Simulation summary

crystal; symmetry; case; theory; remark; formation energy with the Fermi level at midgap [eV]
Bi₂Mg₂Sr; P3̄m1; H interstitial defect, in the growth that favours it most; r²SCAN+rVV10 with HSE06 band edges; -; 1.35
PRhSe; P2₁3; Se-site Br, in the growth that favours it most; r²SCAN with HSE06 band edges; further charges may be stable; 1.75